DFT results

[r²SCAN] Si vacancy with 3 added H atoms near the HfO₂/Si(001) interface, 3.1 Å into the Si from interface 1, the upper (001) face of Si against HfO2 (remark: one site in one model; shallow levels aren't counted): stable charge with the Fermi level at the VBM of Si = 1 e, stable charge with the Fermi level at the CBM of Si = -1 e
[HSE06] O vacancy near the interface in Hf₀.₅Zr₀.₅O₂/SiO₂/Si(001), 1.7 Å into the amorphous Hf0.5Zr0.5O2 from interface 2, the first interface of SiO2 with Hf0.5Zr0.5O2, at a site bonded to 3 Hf (remark: one site in one model; shallow levels aren't counted; a lower structure may be missing): stable charge with the Fermi level at the VBM of Si = 2 e, stable charge with the Fermi level at the CBM of Si = 0.00 e
[TASK] a Si vacancy near the interface of Si3N4 on Si(111), 3.7 Å into the Si from interface 1, at a site bonded to 4 Si (remark: one site in one model; shallow levels aren't counted; the defect moves or rebonds away from this site): stable charge with the Fermi level at the VBM of Si = 0.00 e, stable charge with the Fermi level at the CBM of Si = -1 e
[TASK] O vacancy with added H near the Si₄O₅N₂/Si(001) interface, 0.6 Å into the Si from interface 2 (remark: one site in one model; shallow levels aren't counted; a nearby site is lower; a lower state of another sort isn't counted): stable charge with the Fermi level at the VBM of Si = 1 e, stable charge with the Fermi level at the CBM of Si = -1 e
[HSE06] interstitial H near the Si(001)/Al₂O₃ interface, 3.7 Å into the Si from interface 1, the upper (001) face of Si against Al2O3, bonded to 2 Si at charge +1, bonded to 1 Si at charge -1 (remark: one site in one model; shallow levels aren't counted; its depth differs with its charge): stable charge with the Fermi level at the VBM of Si = 1 e, stable charge with the Fermi level at the CBM of Si = -1 e